1. the reaction CH2NH2* → CH2* + NH2* on Mo(321): RPBE//rev-vdW-DF2 activation barrier relative to the adsorbed reactant 0.70 eV
2. elementary reaction SiI4* → SiI3* + I* on Si-terminated MoSi2(112) (tetragonal phase) at a preadsorbed Si coverage of 7.3 nm⁻², simulation cell of 1.24 nm² in the surface plane: RPBE//rev-vdW-DF2 (remark: the search may have missed a lower arrangement of the layer; the reactant is unbound in this method, so this means little) activation barrier relative to the adsorbed reactant 0.59 eV
3. breakdown of CH2C(C)C(C)CHCHC already adsorbed on ruthenium (0001) into CH2C(C)CCHCHC* and adsorbed C: rev-vdW-DF2 (remark: this method missed its lab check) activation barrier relative to the adsorbed reactant 1.32 eV
4. elementary step CHCCH* + * → CHC* + CH* on Si-terminated CoSi2(111): RPBE//rev-vdW-DF2 activation barrier relative to the adsorbed reactant 1.36 eV
5. H-transfer step from adsorbed CH3C to the Rh(211) surface, CH3C* → CH2C* + H*: rev-vdW-DF2 (remark: this method missed its lab check) activation barrier relative to the adsorbed reactant 0.68 eV
6. B-transfer step from adsorbed BBB to the Ir(111) surface, BBB* → B2* + B*: optB88-vdW//rev-vdW-DF2 (remark: the same calculation in rev-vdW-DF2 missed its lab check) activation barrier relative to the adsorbed reactant 0.66 eV
7. the reaction Mo(N(CH3)2)2(NH3)* → Mo(N(CH3)2)2(NH2)* + H* on Mo/N-terminated β-Mo2N(001): RPBE//rev-vdW-DF2 (remark: the barrier may be too low, as DFT didn't follow the whole path) activation barrier relative to the adsorbed reactant 0.86 eV
8. surface reaction CHCC(a) → CH(a) + C2(a) over Ni-terminated Ni2Si(100) (δ phase, axes b < a < c): rev-vdW-DF2 (remark: this method missed its lab check) activation barrier relative to the adsorbed reactant 1.44 eV
9. splitting of surface-bound HCl into adsorbed chlorine and hydrogen atoms on Ni/Si-terminated NiSi(111): RPBE//rev-vdW-DF2 activation barrier relative to the adsorbed reactant 0.14 eV, E_a,app (from the gas-phase reactant) 0.18 eV
10. bond scission in adsorbed SiBr2Cl yielding SiBr2* + Cl* on the Si/Ti-terminated (131) plane of the C54 polymorph of TiSi2 (Miller indices for a < b < c): r2SCAN+rVV10//rev-vdW-DF2 (remark: the same calculation in rev-vdW-DF2 missed its lab check; a reactant or product has no intact minimum; further bonds break past the saddle) activation barrier relative to the adsorbed reactant 0.18 eV